Compound	System	Functional	Remark	Energy of mixing from AlGa5Se6 and AlIn5Se6 as such sheets [meV/atom]
AlInGa4Se6	sheet	PET-OMat-S+D3(BJ) (machine-learned potential)	doubtful: the cell and its end members may not have kept one structure	3.762